Within optB88-vdW, Ta3Nb4N7 (I4/mmm) (-1% biaxial strain in the (001) plane) is found to have a DOS within ~0.4 eV of E_F of 0.455 states/eV per atom.
monoclinic MoV3O8 (C2/m) was studied in TPSS, where its DOS within ~0.4 eV of E_F equals 0.503 states/eV per atom, its electron spin polarization in an energy window around E_F equals 75.22 % and its largest single-site spin moment (m_max) equals 1.402 μB.